Calculated properties

Ga₄Al₃Sb₄As₃ (Imm2); LDA; cell volume per atom 25.6 Å³/atom
Y₆Si₂PTe₃ (C2/m); r²SCAN; unit-cell parameter a 18.62 Å; lattice parameter b 4.201 Å; unit cell dimension c 8.572 Å; crystal density 5.142 g/cm^3; mean NN distance 2.926 Å; β angle of the conventional unit cell 104.9 °